| formula | symmetry | case | functional | remark | result |
|---|---|---|---|---|---|
| diamond cubic Si | Fd-3m | interstitial C, charge -1, spin 1/2, about Cs symmetry, nucleus: Si with 1 C at 1.76 Å and 2 Si at 2.28 Å, with the most spin | DD-PBE0 on HSE06 geometries | - | net spin on the atom (in its Voronoi cell) 0.340 electrons |
| monoclinic HfO₂ | P2₁/c | Zr_Hf defect, charge -1, spin 1/2, about C1 symmetry, nucleus: Hf with 7 O at 2.04 to 2.26 Å, 3.41 Å from the atom with the most spin | r2SCAN on HSE06 geometries | - | net spin on the atom (in its Voronoi cell) 0.006 electrons |
| 4H-CSi | P6₃mc | (B_C–Cᵢ) defect complex, 4H polytype, charge 0, spin 1/2, on the quasi-cubic site of C, about Cs symmetry, nucleus: Si with 3 C at 1.86 to 1.87 Å and 1 B at 1.87 Å, 2.88 Å from the atom with the most spin | DFT-HSE06 | this charge is never the stable one | net spin on the atom (in its Voronoi cell) 0.063 electrons; net s spin on the atom (in its PAW sphere) 0.014 electrons; net p spin on the atom (in its PAW sphere) 0.038 electrons; net d spin on the atom (in its PAW sphere) 0.004 electrons |
| β-N₄Si₃ | - | Fe_Si defect, charge +1, spin 5/2, about Cs symmetry, nucleus: Si with 4 N at 1.72 to 1.76 Å, 3.17 Å from the atom with the most spin | PBEsol on HSE06 geometries | a state with opposed spins is lower; not HSE06's ground state; not a gapped ground state in this method | net spin on the atom (in its Voronoi cell) 0.006 electrons |